When the MnH⁻ + H dissociation channel of electron attachment to an isolated MnH₂ molecule is calculated with PBE0-D3(BJ)//ωB97X-D3(BJ) (remark: not checked against measurements), the thermochemical onset at 0 K is 2.18 eV. We ran ωB97M-V//ωB97X-D3(BJ) on the gas-phase electron-impact dissociative ionization e + TeBr₄ → TeBr₃⁺ + Br + 2e (remark: not checked against measurements) and found that its thermochemical onset at 0 K is 9.27 eV. We ran r2SCAN-D4//ωB97X-D3(BJ) on the dissociation of an isolated C₂H₅ molecule into CH₃CH and H⁻ upon capture of a free electron (parent molecule: ethyl radical) (remark: not checked against measurements; a ground state's spin is unsure) and found that its thermochemical onset at 0 K is 3.77 eV. When the gas-phase dissociative ionization e⁻ + GeMe → Ge⁺ + CH3 + 2 e⁻ is calculated with B2GP-PLYP-D3(BJ)//ωB97X-D3(BJ) (remark: not checked against measurements), the thermochemical onset at 0 K is 10.28 eV. When the gas-phase dissociative electron attachment e⁻ + C6H5I → Ph⁻ + I (parent molecule: iodobenzene) is calculated with r2SCAN-D4//ωB97X-D3(BJ) (remark: not checked against measurements), the thermochemical onset at 0 K is 1.86 eV. We ran ωB97M-V//ωB97X-D3(BJ) on the gas-phase ion-pair formation e⁻ + GeH2(tBu) → GeH2⁻ + tBu⁺ + e⁻ (remark: not checked against measurements) and found that its thermochemical onset at 0 K is 7.33 eV. We ran B2GP-PLYP-D3(BJ)//ωB97X-D3(BJ) on the gas-phase dissociative ionization e⁻ + Ir(hfac)(CO)2 → Ir(CO)2 + hfac⁺ (rearranged) + 2 e⁻ (hfac: hexafluoroacetylacetonato) (remark: not checked against measurements) and found that its thermochemical onset at 0 K is 14.95 eV. When the appearance of F⁺ from gaseous InF(NH₂)₂ under electron impact (co-products: In(NH₂)₂ + 2 e⁻) is calculated with B2GP-PLYP-D3(BJ)//ωB97X-D3(BJ) (remark: not checked against measurements), the thermochemical onset at 0 K is 22.22 eV. When the gas-phase dissociative ionization e⁻ + Ru(CO)4(PMe3) → Ru(CO)4 + PMe3⁺ + 2 e⁻ is calculated with B2GP-PLYP-D3(BJ)//ωB97X-D3(BJ) (remark: not checked against measurements), the thermochemical onset at 0 K is 9.88 eV. When the gas-phase ion-pair formation e⁻ + HfClBr2 → HfClBr⁺ + Br⁻ + e⁻ is calculated with PBE0-D3(BJ)//ωB97X-D3(BJ) (remark: not checked against measurements), the thermochemical onset at 0 K is 8.65 eV. When the gas-phase dissociative ionization e⁻ + MoCp2F2 → MoCpF2 + Cp⁺ + 2 e⁻ is calculated with B2GP-PLYP-D3(BJ)//ωB97X-D3(BJ) (remark: not checked against measurements; a ground state's spin is unsure), the thermochemical onset at 0 K is 11.11 eV. When the gas-phase dissociative electron attachment e⁻ + Sb(OMe)2 → Sb(OMe) + OCH3⁻ is calculated with B2GP-PLYP-D3(BJ)//ωB97X-D3(BJ) (remark: not checked against measurements), the thermochemical onset at 0 K is 1.38 eV. When the gas-phase dissociative ionization e⁻ + c-Si6H12 → H11Si6⁺ (SMILES [SiH]1[SiH2][SiH2][SiH2][SiH2][SiH2]1) + H + 2 e⁻ (parent molecule: cyclohexasilane) is calculated with PBE0-D3(BJ)//ωB97X-D3(BJ) (remark: not checked against measurements), the thermochemical onset at 0 K is 9.93 eV. When the gas-phase electron-impact dissociative ionization e + SnFI → SnF⁺ + I + 2e is calculated with CCSD(T)//ωB97X-D3(BJ) (remark: not checked against measurements), the thermochemical onset at 0 K is 9.98 eV. We ran r2SCAN-D4//ωB97X-D3(BJ) on the dissociation of an isolated GaHCl molecule into GaCl and H⁻ upon capture of a free electron (remark: not checked against measurements) and found that its thermochemical onset at 0 K is 0.44 eV. We ran r2SCAN-D4//ωB97X-D3(BJ) on the gas-phase dissociative electron attachment e⁻ + PCl2(OEt) → PCl2⁻ + OEt (remark: not checked against measurements; a structure keeps a stray imaginary mode) and found that its thermochemical onset at 0 K is 2.03 eV. When the gas-phase dissociative ionization e⁻ + AsEt3 → AsEt2⁺ + C2H5 + 2 e⁻ is calculated with CCSD(T)//ωB97X-D3(BJ) (remark: not checked against measurements), the thermochemical onset at 0 K is 10.13 eV. We ran CCSD(T)//ωB97X-D3(BJ) on the gas-phase dissociative ionization e⁻ + ZnH(OMe) → ZnH⁺ + OCH3 + 2 e⁻ (remark: not checked against measurements) and found that its thermochemical onset at 0 K is 11.69 eV. We ran PBE0-D3(BJ)//ωB97X-D3(BJ) on the gas-phase ion-pair formation e⁻ + Ge(OEt)4 → Ge(OEt)3⁻ + OEt⁺ (rearranged) + e⁻ (remark: not checked against measurements) and found that its thermochemical onset at 0 K is 7.56 eV. We ran B2GP-PLYP-D3(BJ)//ωB97X-D3(BJ) on the gas-phase dissociative electron attachment e⁻ + GaHI → GaI⁻ + H (remark: not checked against measurements) and found that its thermochemical onset at 0 K is 0.53 eV. We ran PBE0-D3(BJ)//ωB97X-D3(BJ) on the gas-phase dissociative electron attachment e⁻ + Si(NEt2)2 → Si(NEt2) + NEt2⁻ (remark: not checked against measurements) and found that its thermochemical onset at 0 K is 2.72 eV. We ran PBE0-D3(BJ)//ωB97X-D3(BJ) on the gas-phase dissociative ionization e⁻ + InH2(OiPr) → InH2⁺ + OiPr + 2 e⁻ (remark: not checked against measurements) and found that its thermochemical onset at 0 K is 9.92 eV. When the gas-phase ion-pair formation e⁻ + ZrCpF2 → ZrCpF⁺ + F⁻ + e⁻ is calculated with PBE0-D3(BJ)//ωB97X-D3(BJ) (remark: not checked against measurements), the thermochemical onset at 0 K is 9.38 eV. We ran ωB97M-V//ωB97X-D3(BJ) on the gas-phase dissociative ionization e⁻ + AlMe(dmae) → AlMe + dmae⁺ (rearranged) + 2 e⁻ (dmae: 2-dimethylaminoethoxo) (remark: not checked against measurements) and found that its thermochemical onset at 0 K is 8.72 eV. We ran B2GP-PLYP-D3(BJ)//ωB97X-D3(BJ) on the gas-phase dissociative electron attachment e⁻ + SiMe2Cl → SiMe2⁻ + Cl (remark: not checked against measurements) and found that its thermochemical onset at 0 K is 3.40 eV. We ran PBE0-D3(BJ)//ωB97X-D3(BJ) on the gas-phase ion-pair formation e⁻ + SnCl2(CO) → SnCl2⁻ + CO⁺ + e⁻ (remark: not checked against measurements) and found that its thermochemical onset at 0 K is 12.57 eV. We ran PBE0-D3(BJ)//ωB97X-D3(BJ) on the gas-phase dissociative ionization e⁻ + SnEt2Cl → SnEt2⁺ + Cl + 2 e⁻ (remark: not checked against measurements) and found that its thermochemical onset at 0 K is 10.41 eV. We ran B2GP-PLYP-D3(BJ)//ωB97X-D3(BJ) on the gas-phase electron-impact dissociative ionization e + TaHCl₄ → TaCl₄⁺ + H + 2e (remark: not checked against measurements) and found that its thermochemical onset at 0 K is 9.47 eV. We ran CCSD(T)//ωB97X-D3(BJ) on the gas-phase dissociative ionization e⁻ + MoMe(CO)2 → Mo(CO)2⁺ + CH3 + 2 e⁻ (remark: not checked against measurements; a large triples correction) and found that its thermochemical onset at 0 K is 9.38 eV. We ran r2SCAN-D4//ωB97X-D3(BJ) on the gas-phase dissociative electron attachment e⁻ + PbMe2 → PbMe + CH3⁻ (remark: not checked against measurements) and found that its thermochemical onset at 0 K is 1.82 eV. We ran CCSD(T)//ωB97X-D3(BJ) on the gas-phase electron-impact dissociative ionization e + SiH₃Br → SiH₃⁺ + Br + 2e (remark: not checked against measurements) and found that its thermochemical onset at 0 K is 11.97 eV. We ran ωB97M-V//ωB97X-D3(BJ) on the PBr₃⁻ + O dissociation channel of electron attachment to an isolated POBr₃ molecule (remark: not checked against measurements) and found that its thermochemical onset at 0 K is 3.42 eV.